Calculated properties

Cl4 Cs2 Zn1 (No. 139) / PET-OMat-S (machine-learned potential) / enthalpy of formation: -1.78 eV/atom [experimental value: Cl4 Cs2 Zn1 (Pnma): formation enthalpy -1340.5 kJ/mol (298.2 K, solution calorimetry)]
Ba2 Cu1 Ge2 Zn1 (No. 187) / r2SCAN meta-GGA / calculated density: 5.651 g/cm^3 / nearest-neighbor distance averaged over all atoms: 2.823 Å / unit-cell edge length a: 4.337 Å / c lattice constant: 9.902 Å / average distance from the Ge site to its 3 nearest neighbors: 2.504 Å
Rb2SiGeH6 (Pm) / DFT (PBEsol) / one-third of the trace of the high-frequency dielectric tensor: 3.901 / n∞ (orientational average): 1.975
Ge1 K2 Mg3 P4 (No. 21) / r2SCAN meta-GGA (remark: doubtful) / hole effective mass mh* harmonically averaged over directions: 0.793 mₑ
ordered K0.5Na0.5InIBr (No. 10) / HSE06 hybrid DFT (remark: doubtful: the cell and its end members may not have kept one structure) / formation energy referenced to the P2/m phases of KNaIn2I4 and KNaIn2Br4: 8.363 meV atom⁻¹
Hf1 N1 Zr1 (No. 31) / DFT (PBEsol) / vL (polycrystal): 5.582 km s⁻¹ / transverse elastic wave velocity in the polycrystal: 3.041 km s⁻¹ / θD from elastic constants: 406.0 K
Br1 Cl1 H1 Na1 (No. 8) / HSE06 hybrid DFT / computed minimum direct band gap: 5.759 eV
N1 Ti4 (No. 65) / HSE06 hybrid DFT / computed band gap: 0.00 eV